DFT results

Task: estimate the r2SCAN+SOC result for a (11-20) slab of Au2SbTe in R-3m (8.1 Å thick).
Answer: E_vac − E_F 4.85 eV

Task: estimate the HSE06 result for a (010) slab of AlIn2 in Fddd (7.2 Å thick).
Answer: E_vac − E_F 4.08 eV

Task: estimate the PBEsol result for a (110) slab of ZnNaK2F6 in Fm-3m (5.9 Å thick).
Answer: E_vac − E_F 7.34 eV

Q: What does HSE06 give for a (111) slab of Al2Y6O in Fm-3m (10.9 Å thick)?
A: The E_vac − E_F is 3.56 eV.

Task: estimate the PBEsol result for the (110) surface of ScHfIr2 in P4/mmm (11.0 Å film).
Answer: E_vac − E_F 4.28 eV

Q: What does HSE06 give for a (110) slab of Pt8Co in I4/mmm (17.5 Å thick) (remark: doubtful: the cells may be in different spin or electronic states, so their differences needn't come from the stated change)?
A: The E_vac − E_F is 5.58 eV.

Task: estimate the rVV10 result for a 2D sheet of tin sesquiselenide in P-3m1 (1L).
Answer: E_vac − E_F 5.30 eV

Q: What does r2SCAN give for a (100) thin film of Ru2YbSi2 (approximately 8 Å thick, with Au on the outermost Ru sites)?
A: The E_vac − E_F is 4.30 eV.